DFT results

Task: estimate the r2SCAN+rVV10 result for r-BN (R3m) (+3% shear strain between [1-100] and [11-20]).
Answer: strain energy per atom 9.035 meV/atom and shear component of the stress tensor 10.96 GPa

Q: What does mTASK give for Mg3 N4 W1 (C2/m) ((001)-plane biaxial strain: +1%, cell clamped out of plane)?
A: The m$_h$* (harmonic average over directions) is 0.861 mₑ.

Q: What does vdW-DF3-opt1 give for CaPtGe2 (R-3m) (on the lattice of BaPtGe2)?
A: The average DOS within approximately ±0.2 eV of the Fermi level is 0.321 states/eV per atom and the average electron speed at the Fermi level is 7.166 10⁵ m/s.

In the lab, unstrained CoFe (CuZn type, Pm-3m) shows a saturation moment per atom of 2.35 μB (0 K, ordered state).
Q: What does PBEsol give for CoFe (C2/m) (-1.5% biaxial strain in the (001) plane) (remark: doubtful)?
A: The total magnetic moment per atom is 0.00 μB per atom.